{"formula": "OSi2Sr6", "sg": "P2_1/c, no. 14", "xc": "DFT (r2SCAN)", "shear modulus [GPa]": 20, "Young's modulus [GPa]": 49}
{"formula": "Cu2HgSnTeS3", "sg": "Cm", "case": "neutral Te vacancy", "xc": "DFT (r2SCAN)", "change of the net moment by a vacancy [μB]": 0.00}